First-principles data

At the r2SCAN+rVV10 level, a (001)-oriented surface of NaAc2O2 (sodium actinium oxide) (space group #139) shows a surface formation energy of 0.34 J m⁻².
At the r²SCAN level, a (110)-oriented surface of ThHf2N4 (thorium hafnium nitride) (space group #63) shows a surface formation energy of 1.60 J m⁻².
According to r²SCAN, the (010) surface of Cs2Li2CuGaSe4 (space group C222) (remark: may be polar) has a surface formation energy of 0.82 J m⁻².
According to r²SCAN, a (012)-oriented surface of magnesium orthotitanate (space group #13) has a surface formation energy of 1.58 J m⁻².
At the r2SCAN+D4 level, a (01-12)-oriented surface of scandium diiodide (space group #164) (remark: perhaps lowered by a distortion) shows a surface formation energy of 0.15 J m⁻².
According to r²SCAN, a (112)-oriented surface of intermetallic RuIr2Sn7 (space group #139) has a surface formation energy of 0.92 J m⁻².
According to r²SCAN, a (210)-oriented surface of InCd7Mg23CuO32 (space group #1) (remark: may be polar) has a surface formation energy of 1.19 J m⁻².
According to r²SCAN, a (100)-oriented surface of N2H8CsAgZn4F12 (space group #6) has a surface formation energy of 0.48 J m⁻².
At the r²SCAN level, a (20-1)-oriented surface of BeSiAsP (space group #9) shows a surface formation energy of 1.10 J m⁻².
At the r²SCAN level, the (31-3) surface of MgZn3O4 (space group Cm) shows a surface formation energy of 1.26 J m⁻².
At the r2SCAN+rVV10 level, a (001)-oriented surface of Hg2GeTe2Se2 (space group #5) shows a surface formation energy of 0.43 J m⁻².
According to r²SCAN, a (10-10)-oriented surface of Ba3LiSiTe4I3 (space group #173) has a surface formation energy of 0.23 J m⁻².
According to r²SCAN, the (12-32) surface of Zr2Fe3Co (space group R-3m) has a surface formation energy of 2.44 J m⁻².
At the r2SCAN+rVV10 level, the (112) surface of RbCuTe (space group P4/nmm) shows a surface formation energy of 0.23 J m⁻².
At the r2SCAN+rVV10 level, a (110)-oriented surface of Pb2RaTeSe2 (space group #63) (remark: perhaps lowered by a distortion) shows a surface formation energy of 0.32 J m⁻².
At the r²SCAN level, a (100)-oriented surface of NaCuSnTe2 (sodium copper tin telluride) (space group #62) shows a surface formation energy of 0.18 J m⁻².
According to r²SCAN, the (0001) surface of Yb4ZrN4 (space group R-3m) has a surface formation energy of 0.74 J m⁻².
At the r²SCAN level, a (100)-oriented surface of AlCr2O5 (aluminum chromium oxide) (space group #63) shows a surface formation energy of 1.14 J m⁻².
At the r²SCAN level, a (02-21)-oriented surface of intermetallic Ba3Pd2 (space group #148) shows a surface formation energy of 0.46 J m⁻².
According to r²SCAN, the (100) surface of Ta4FeSi (space group P4/mcc) has a surface formation energy of 2.91 J m⁻².
At the r²SCAN level, a (112)-oriented surface of SnGa4Sb2Te (space group #121) (remark: may be polar) shows a surface formation energy of 0.62 J m⁻².
According to r2SCAN+rVV10, a (10-11)-oriented surface of magnesium antimonate (space group #150) (remark: may be polar) has a surface formation energy of 1.59 J m⁻².
According to r²SCAN, a (015)-oriented surface of intermetallic Ni3Rh2 (space group #71) has a surface formation energy of 2.03 J m⁻².
According to r2SCAN+rVV10, a (112)-oriented surface of MgIn2SnN4 (magnesium indium tin nitride) (space group #82) (remark: may be polar) has a surface formation energy of 2.07 J m⁻².
At the r²SCAN level, a (104)-oriented surface of Ni2Pt2Zn3Ge (nickel platinum zinc germanide) (space group #123) (spin polarisation off) shows a surface formation energy of 1.23 J m⁻².
According to r²SCAN, the (-111) surface of Ti4SnO10 (space group P-1) has a surface formation energy of 0.72 J m⁻².
According to r²SCAN, a (113)-oriented surface of intermetallic TaIr7 (space group #123) has a surface formation energy of 2.78 J m⁻².
At the r²SCAN level, a (10-17)-oriented surface of YRbTeSe (space group #160) shows a surface formation energy of 0.36 J m⁻².
At the r²SCAN level, the (100) surface of Bi2Ge2O7 (space group Fd-3m) shows a surface formation energy of 0.83 J m⁻².
At the r2SCAN+U level, a (011)-oriented surface of Zn2Ni11O13 (zinc nickel oxide) (space group #71) (remark: may be polar) shows a surface formation energy of 1.44 J m⁻².
According to r²SCAN, the (10-3) surface of Ti8TaW11N20 (space group Pm) has a surface formation energy of 2.61 J m⁻².
According to r2SCAN+rVV10, the (310) surface of Ga17O21N3 (space group Cm) has a surface formation energy of 1.55 J m⁻².